We ran r2SCAN on an As atom occupying a Si lattice site in α-strontium disilicide (1 of 16 replaced) and found that its substitution energy is -0.2 eV.
We ran PBEsol on neutral P on the Sb site in orthorhombic Ga$_{3}$PAsSb (Imm2, No. 44) (30 atoms per supercell) and found that its mean outward shift of the defect site's first shell of neighbours is -0.200 Å and its largest shift of a host atom is 0.210 Å.
We ran r2SCAN on a Cd atom occupying an Al lattice site in trigonal Ga$_{2}$AlAsSb$_{2}$ (P3m1, No. 156) (1 of 4 replaced) and found that its lattice constant a is 4.242 Å, its lattice constant c is 10.52 Å, its mean distance from the doped site to its 4 nearest neighbours is 2.715 Å and its change in volume per atom is 0.957 %.
When a Cd atom occupying an Al lattice site in orthorhombic RuAl$_{2}$ (Fddd, No. 70) (1 of 16 replaced) is calculated with PBE, the substitution energy is 2.4 eV.
We ran GLLB-SC on the (010) surface of Si2N2O (Cmc21) (5.5 Å film) and found that its calculated band gap is 5.3 eV.
When neutral Sb on the Ga site (site 3 of 4) in monoclinic ordered Ga$_{0.8}$Al$_{0.2}$Sb (Cm, No. 8) (relative to the pure elements, supercell of 30 atoms) is calculated with PET-OMat-S (machine-learned potential), the defect formation energy is 1.6 eV.
We ran LDA on a Sb atom occupying a W lattice site in hexagonal ordered W$_{0.5}$Mo$_{0.5}$SSe (P-6m2, No. 187) (1 of 4 replaced) (remark: doubtful: it includes the strain energy of another functional's geometry) and found that its substitution energy is 5.0 eV.
When orthorhombic Hg$_{2}$ZnTe$_{3}$ (Imm2, No. 44) is calculated with Stillinger-Weber (force field), the shear modulus (Hill average) is 15.86 GPa, the Young's modulus (Hill average) is 42.61 GPa, the Poisson's ratio (Hill average) is 0.343, the longitudinal speed of sound in a polycrystal is 2.999 km/s, the transverse speed of sound in a polycrystal is 1.465 km/s and the elastic Debye temperature is 154.6 K.
We ran r2SCAN on neutral H at an interstitial site in D022 titanium trialuminide (I4/mmm, No. 139) (36 atoms per supercell) and found that its largest shift of a host atom is 0.060 Å.
When orthorhombic TiTaSi$_{4}$ (F222, No. 22) is calculated with r2SCAN+SOC, the density of states within about 0.4 eV of the Fermi level is 0.256 states/eV per atom.
When a W atom occupying a Zr lattice site in B33 ZrNi (1 of 12 replaced) is calculated with PBE, the density of states within about 0.4 eV of the Fermi level is 0.899 states/eV per atom.
When the tetragonal TiVO$_{4}$(100) surface (I-4m2, No. 119) (7.5 Å thick film) is calculated with PBEsol, the net moment is 0.1 μB/atom.
When neutral Al on the Sb site in rhombohedral ordered AlAs$_{0.5}$Sb$_{0.5}$ (R3m, No. 160) (28 atoms per supercell) is calculated with PBE, the mean outward shift of the defect site's first shell of neighbours is -0.095 Å and the largest shift of a host atom is 0.175 Å.
When the trigonal AlBN$_{2}$(11-20) surface (P3m1, No. 156) (5.7 Å thick film) is calculated with HSE06@PBE, the ionization energy is 5.9 eV.
When a P atom occupying a C lattice site in orthorhombic dicobalt carbide (Pnnm, No. 58) (12.5% P substitution) is calculated with LDA, the lattice constant a is 4.264 Å, the lattice constant b is 4.361 Å, the lattice constant c is 2.888 Å, the mean distance from the doped site to its 6 nearest neighbours is 2.055 Å and the change in volume per atom is 4.098 %.
We ran PBE on cubic Ta$_{2}$MoCo (Fm-3m, No. 225) and found that its lattice constant a is 6.313 Å, its density is 13.64 g/cm³, its mean distance to the nearest neighbour is 2.734 Å and its shortest distance between two atoms is 2.734 Å.
We ran SevenNet-l3i5 (machine-learned potential) on a F atom occupying a N lattice site in rhombohedral Zr$_{4}$C$_{3}$N (R-3m, No. 166) (1 of 4 replaced) and found that its substitution energy is -0.8 eV.
We ran rSCAN on neutral Ti on the W site (site 1 of 2) in orthorhombic ordered Ti$_{0.5}$Hf$_{0.5}$WSi$_{2}$ (Pmm2, No. 25) (relative to the pure elements, supercell of 32 atoms) (remark: doubtful: it includes the strain energy of another functional's geometry) and found that its defect formation energy is -0.9 eV.
When the tetragonal TiWAgCu$_{2}$(110) surface (I4mm, No. 107) (7.7 Å thick film) is calculated with PBEsol, the work function is 4.3 eV.
When monoclinic ZrTi$_{2}$N$_{3}$ (C2/m, No. 12) is calculated with PBEsol, the volume is 10 Å³/atom.
We ran HSE06 on Sc3AlIn2N6 (Cm) and found that its calculated band gap is 2.5 eV.
We ran r2SCAN+rVV10 on a Br atom occupying a S lattice site in α-stannous sulfide (doped at 1 in 16, biaxially strained by +2.4% in the (100) plane) (remark: doubtful) and found that its substitution energy is 0.6 eV.
When the orthorhombic WMoC(010) surface (Pna2$_{1}$, No. 33) (9.1 Å thick film) is calculated with r2SCAN (remark: doubtful: it includes the strain energy of another functional's geometry), the surface energy is 3.1 J/m2.
When a film with its surfaces parallel to the (11-20) planes of ordered InP$_{0.5}$As$_{0.5}$ (approx. thickness: 10 Å, orientation: {110} (parent cubic basis)) is calculated with PBE, the calculated band gap is 0.0 eV.